When Ca2Ni4AlGa3 (C222, no. 21) is calculated with HSE06 (remark: doubtful: it includes the strain energy of another functional's geometry), the energy of mixing from CaNi2Ga2 and CaNi2Al2 in the I4/mmm structure is -0.114 meV/atom.

We ran LDA on CaNi2AlGa (F222, no. 22) (remark: doubtful: it includes the strain energy of another functional's geometry) and found that its energy of mixing from CaNi2Ga2 and CaNi2Al2 in the I4/mmm structure is -0.245 meV/atom.